First-principles data

DFT-r2SCAN run on BaCl2 [P-62m], (10-10) surface, 6.9 Å film finished: E_vac − E_VBM = 7.69 eV